Calculated properties

With PBEsol on HSE06 geometries, we obtain for an Ir interstitial (Ir_i) in β-silicon nitride (+1 charge state, S = 1, near-S6 symmetry) a net spin on all the Ir atoms of 1.44 electrons, a net spin on all the N atoms of 0.53 electrons and a net spin on all the Si atoms of 0.02 electrons.